OH-terminated α-cristobalite SiO₂(101) with 4.9 single Si-OH groups per nm², band of the Si-O stretch of OH bonded to Hf and Si (one mode per cell) at the reacting site before the step O-HfI3* + H2O → O-HfI2(OH)* + HI (earlier: HfI4 binds at O-H and loses I as HI), 1.6 nm² supercell by r2SCAN+rVV10 (remark: such values missed their lab check in r2SCAN+rVV10; less sure, as it couples to atoms that were held) => band position (harmonic approximation) 817 cm-1, ω_harm (D in place of H) 803 cm-1